We ran r2SCAN on LiIrBi2O6 (R3) (-1.2% biaxial strain in the (11-20) plane) and found that its average DOS within approximately ±0.2 eV of the Fermi level is 0.422 states/eV per atom, its E_strained − E_unstrained is 1.492 meV/atom and its ⟨σ∥⟩ (tension positive) is -1.517 GPa.
When Co4AgNb (F-43m) is calculated with PBEsol, the average DOS within approximately ±0.2 eV of the Fermi level is 1.414 states/eV per atom, the spin polarization near EF is -57.15 %, the shear modulus (VRH average) is 97.06 GPa, the VRH Young's modulus is 254.2 GPa, the elastic tensor component C11 is 336.7 GPa and the elastic tensor component C12 is 165.3 GPa.
We ran HSE06 on ordered Ta0.5Nb0.5Pd (P4mm) (in the TaVPd2 lattice) and found that its average DOS within approximately ±0.2 eV of the Fermi level is 0.418 states/eV per atom and its average Fermi velocity is 5.635 10⁵ m/s.
We ran optB88-vdW on Zn2Ta3Zr (Fmm2) and found that its average DOS within approximately ±0.2 eV of the Fermi level is 0.843 states/eV per atom.
We ran r2SCAN+SOC on ZnIr2Zr (P4/mmm) (under biaxial strain of -1.5% in the (110) plane) and found that its average DOS within approximately ±0.2 eV of the Fermi level is 0.208 states/eV per atom, its average Fermi velocity is 5.376 10⁵ m/s, its E_strained − E_unstrained is 9.159 meV/atom and its ⟨σ∥⟩ (tension positive) is -6.327 GPa.
We ran r2SCAN on PbV5 (Cmmm) and found that its average DOS within approximately ±0.2 eV of the Fermi level is 0.862 states/eV per atom.
We ran HSE06 on BaRu2GeP (I4mm) and found that its average DOS within approximately ±0.2 eV of the Fermi level is 0.325 states/eV per atom, its shear modulus (VRH average) is 56.69 GPa, its VRH Young's modulus is 136.1 GPa, its elastic tensor component C11 is 202.3 GPa, its elastic tensor component C12 is 70.34 GPa and its elastic tensor component C13 is 39.25 GPa.
We ran r2SCAN+SOC on Zr2Ge (I4/mcm) and found that its average DOS within approximately ±0.2 eV of the Fermi level is 0.438 states/eV per atom.